Calculated properties

PBEsol predicts that Li2AuAlAs2 in R3m, No. 160 has a N(E) within ~0.4 eV of E_F of 0.131 states/eV per atom.
vdW-DF-C09 gives a neutral Si-site vacancy (site 3 of 4) in Ir2PtNiSi4 in Pm, No. 6 (32-atom simulation cell, with respect to the elemental phases) (remark: doubtful: it includes the strain energy of another functional's geometry) a defect formation energy of 3.3 eV.